First-principles data

compound & symmetry & case & method & remark & result \\
\hline
RhLa$_2$CaO$_6$ & R-3 & -2.25% biaxial strain in the (0001) plane, other dimensions held & PBEsol+DMFT & - & largest long-lived d-shell local moment in the paramagnetic state 0.792 Bohr magnetons; maximum instantaneous local moment of a d shell 1.394 Bohr magnetons \\
MnCu3Al2 & P4/mmm & - & PBEsol+DMFT & not the ground state & largest long-lived d-shell local moment in the paramagnetic state 3.430 Bohr magnetons; maximum instantaneous local moment of a d shell 3.585 Bohr magnetons \\
MnScSe$_3$ & Pnma & - & PBEsol+DMFT & - & largest long-lived d-shell local moment in the paramagnetic state 4.154 Bohr magnetons; maximum instantaneous local moment of a d shell 4.264 Bohr magnetons \\
Zr2MnRh & Cmmm & - & PBEsol+DMFT & - & largest long-lived d-shell local moment in the paramagnetic state 0.283 Bohr magnetons; maximum instantaneous local moment of a d shell 1.867 Bohr magnetons; ratio of the quasiparticle effective mass to the band mass 1.223 \\
In$_4$Fe$_3$Mn & P4/mmm & - & PBEsol+DMFT & - & largest long-lived d-shell local moment in the paramagnetic state 3.181 Bohr magnetons; maximum instantaneous local moment of a d shell 3.400 Bohr magnetons \\
MnTe & I-4m2 & - & PBEsol+DMFT & - & largest long-lived d-shell local moment in the paramagnetic state 4.800 Bohr magnetons; maximum instantaneous local moment of a d shell 4.821 Bohr magnetons \\
NbLa$_2$MgO$_6$ & R-3 & - & PBEsol+DMFT & - & largest long-lived d-shell local moment in the paramagnetic state 0.774 Bohr magnetons; maximum instantaneous local moment of a d shell 1.469 Bohr magnetons \\
RuCaO$_4$ & I4$_1$/amd & - & PBEsol+DMFT & - & largest long-lived d-shell local moment in the paramagnetic state 1.258 Bohr magnetons; maximum instantaneous local moment of a d shell 1.947 Bohr magnetons \\
Ir$_2$NiSe$_4$ & C2/m & -2.4% uniaxial strain along [001], other dimensions held & PBEsol+DMFT & - & largest long-lived d-shell local moment in the paramagnetic state 0.393 Bohr magnetons; maximum instantaneous local moment of a d shell 1.038 Bohr magnetons; ratio of the quasiparticle effective mass to the band mass 1.592 \\
MnAu5 & Cmmm & - & PBEsol+DMFT & - & largest long-lived d-shell local moment in the paramagnetic state 3.952 Bohr magnetons; maximum instantaneous local moment of a d shell 4.024 Bohr magnetons \\
C$_{14}$H$_8$Fe$_2$N$_6$O$_4$S$_4$ & P-1 & at 2 GPa & PBEsol+DMFT & - & largest long-lived d-shell local moment in the paramagnetic state 1.242 Bohr magnetons; maximum instantaneous local moment of a d shell 2.022 Bohr magnetons \\
GaTi$_2$N MAX phase & - & +0.8% uniaxial strain along [1-100] & PBEsol+DMFT & - & largest long-lived d-shell local moment in the paramagnetic state 0.105 Bohr magnetons; maximum instantaneous local moment of a d shell 1.549 Bohr magnetons; ratio of the quasiparticle effective mass to the band mass 1.176 \\
Al$_3$Rh$_4$Mg & Cmmm & - & PBEsol+DMFT & - & largest long-lived d-shell local moment in the paramagnetic state 0.032 Bohr magnetons; maximum instantaneous local moment of a d shell 1.088 Bohr magnetons; ratio of the quasiparticle effective mass to the band mass 1.076 \\
Fe$_4$ReV & F-43m & +2% biaxial strain in the (001) plane, other dimensions held & PBEsol+DMFT & - & largest long-lived d-shell local moment in the paramagnetic state 0.740 Bohr magnetons; maximum instantaneous local moment of a d shell 1.935 Bohr magnetons; ratio of the quasiparticle effective mass to the band mass 1.853 \\
HgCo$_2$RhSc$_4$ & R-3m & +2.4% biaxial strain in the (0001) plane & PBEsol+DMFT & - & largest long-lived d-shell local moment in the paramagnetic state 0.445 Bohr magnetons; maximum instantaneous local moment of a d shell 1.489 Bohr magnetons; ratio of the quasiparticle effective mass to the band mass 1.514 \\
Mn$_8$PtPdCo$_2$ & C2/m & - & PBEsol+DMFT & - & largest long-lived d-shell local moment in the paramagnetic state 1.892 Bohr magnetons; maximum instantaneous local moment of a d shell 2.710 Bohr magnetons; ratio of the quasiparticle effective mass to the band mass 3.774 \\